Simulation summary

Task: estimate the r²SCAN result for ordered RuGa0.2Al0.8 in P4/mmm, tetragonal.
Answer: hyperbolic bandwidth 0.00 eV

Task: estimate the r²SCAN with HSE06 band edges result for a substitutional Fe impurity at the Si site (Fe(Si)) in sanbornite (barium disilicate) (growth conditions most conducive to defect formation) (remark: further charges may be stable).
Answer: E_form at the VBM (q = +1) 0.35 eV and E_form at the VBM (q = 0) 1.60 eV

Q: What does r²SCAN + spin-orbit coupling give for Sc3TaFe8 in R3m?
A: The orbital moment per Ta atom (M ∥ c) is -0.022 μ_B and the orbital moment of Ta for a-axis magnetisation is -0.031 μ_B.

Task: estimate the HSE06 + spin-orbit coupling result for InAs/In0.875Ga0.125P0.625Sb0.375 on InP(001).
Answer: VBM of the first layer relative to the second layer -0.246 eV and theoretical band gap Eg of the second layer 0.569 eV

Q: What does HSE06 + spin-orbit coupling give for conduction-band electrons in CsCl-type cesium bromide in Pm-3m, cubic?
A: The maximum power factor divided by relaxation time at 300 K with a Seebeck coefficient magnitude of at least 100 μV/K is 2.3 ×10¹⁰ W/(m K² s), the maximum power factor divided by relaxation time at 600 K with a Seebeck coefficient magnitude of at least 100 μV/K is 17 ×10¹⁰ W/(m K² s) and the maximum power factor divided by relaxation time at 900 K with a Seebeck coefficient magnitude of at least 100 μV/K is 48 ×10¹⁰ W/(m K² s).

Task: estimate the r²SCAN with HSE06 band edges result for a substitutional Sn impurity at the In site (Sn(In)) in Rh2O3(II)-type indium oxide (growth conditions most conducive to defect formation) (remark: further charges may be stable; Its formation energy is below zero at every Fermi level, so either the crystal takes up this defect in bulk, or a competing phase that would limit it isn't listed).
Answer: defect formation enthalpy with the Fermi energy at midgap -1.74 eV

Q: What does r²SCAN + spin-orbit coupling give for Nb6VFe in I4/mmm, tetragonal?
A: The orbital magnetic moment of iron with spins along [110] is 0.045 μ_B and the orbital moment per Fe atom (M ∥ c) is 0.044 μ_B.

Task: estimate the GW (G0W0@r²SCAN) result for Cu2HgSiTe2S2 in C2.
Answer: theoretical lowest direct bandgap 0.96 eV, theoretical E_gap with SO coupling 0.92 eV and theoretical lowest direct energy gap with spin–orbit effects 0.92 eV